DFT results

compound & space group & system & functional & result \\
\hline
NbV$_{2}$SiC$_{4}$ & P3m1, #156 & - & r2SCAN & volumetric mass density 4.779 g/cm³; mean nearest-neighbour distance 1.947 Å; lattice constant a 3.189 Å; lattice constant c 10.69 Å; V-site bond length averaged over the 4 nearest neighbours 1.954 Å \\
PbCdSTe & Cm, #8 & in the unit cell of PbGeSTe & PET-MAD-S 1.6 (machine-learned potential) & lowest optical phonon frequency at Γ (imaginary shown as negative) 20.79 cm^-1 \\